Calculated properties

hexagonal TiZr3SiGe (P-6m2) / MACE-MPA-0 (machine-learned potential) / wavenumber of the lowest-lying optical phonon at the Brillouin zone centre (negative if imaginary): 75.78 cm^-1
cubic PtAg3 (Pm-3m), shear strain of +2.4% between the [001] and [110] directions / AM05 / density of states N(E) averaged over approximately E_F ± 0.2 eV: 0.281 states/eV per atom / Fermi velocity averaged over the Fermi surface: 8.601 10⁵ m/s / E_strain: 1.733 meV atom⁻¹ / stress in shear: 1.528 GPa
ZnTlGaSe2Te2 (C2) / HSE03 / electron effective mass: 0.19 m₀
trigonal Cd2Hg2SeTe3 (P3m1) / Stillinger-Weber (force field) / wavenumber of the lowest-lying optical phonon at the Brillouin zone centre (negative if imaginary): 29.60 cm^-1
tetragonal Y2In2Ge2N (I4/mmm) / MS0 (remark: doubtful: it includes the strain energy of another functional's geometry) / formation enthalpy: -0.39 eV per atom
trigonal iron(III) sulfide (Fe2S3) (P-31c) / PBEsol / average volume per atom: 13.6 Å³/atom
tetragonal Cd4AgAl3 (P4/mmm) / PBEsol / density of states N(E) averaged over approximately E_F ± 0.2 eV: 0.360 states/eV per atom
Cu3AsS4 (Pc) / LDA (remark: doubtful: it includes the strain energy of another functional's geometry) / formation enthalpy: -0.24 eV per atom [observed: Cu3AsS4 (phase not stated): formation enthalpy -172.2 kJ/mol, or -0.2231 eV/atom (298 K, EMF)]
BaSr2FeO5 (Immm), spins ferromagnetic / r2SCAN / density of states N(E) averaged over approximately E_F ± 0.2 eV: 0.284 states/eV per atom / spin polarisation in the vicinity of the Fermi level: -76.88 %
monoclinic Ta5Nb3N6 (C2/m) / HSE06 / density of states N(E) averaged over approximately E_F ± 0.4 eV: 0.271 states/eV per atom / Voigt–Reuss–Hill shear modulus: 184.0 GPa / Hill-averaged Young's modulus: 466.0 GPa / Poisson's ratio (Voigt–Reuss–Hill average): 0.267 / longitudinal sound speed in the polycrystalline material: 6.692 km/s / polycrystalline transverse sound velocity: 3.775 km/s
hexagonal PtNi7 (P-6m2) / HSE06 / magnetization M: 0.73 μB/atom
CaTiSeO6 (P-31c) / SevenNet-0 (machine-learned potential) / Voigt–Reuss–Hill shear modulus: 45.53 GPa / Hill-averaged Young's modulus: 118.5 GPa / largest normal-mode wavenumber at the simulation cell's Brillouin-zone center: 712.3 cm^-1 / energy relative to the P312 ordering: -0.155 meV atom⁻¹ / Poisson's ratio (Voigt–Reuss–Hill average): 0.302 / longitudinal sound speed in the polycrystalline material: 6.399 km/s